Simulation summary

Within transition-state theory on optB88-vdW//r²SCAN+rVV10, the reaction Ru(tmm)(CO)3 → Ru(tmm)(CO)2* + CO (Ru(tmm)(CO)3 = tricarbonyl(trimethylenemethane)ruthenium) at a full inhibitor layer of bis(dimethylamino)dimethylsilane (bound by SiMe2(NMe2)2 + H* → SiC4H12N* + C2H7N; 2.0 per nm²), less one molecule per cell, on a-MoO3 with 4.1 OH/nm² (Mo native oxide model) (lateral cell area 1.46 nm², under 10 Pa of gas) (remark: not checked against measurements; an unconfirmed saddle; one patch of a glass that a learned potential made; with estimated vibrations) is found to have a log10 of the net rate per site in s⁻¹ at 150 °C, ignoring competing reactions of -8.8, a log10 of the net rate per site in s⁻¹ at 250 °C, ignoring competing reactions of -7.0 and a log10 of the net rate per site in s⁻¹ at 350 °C, ignoring competing reactions of -5.8.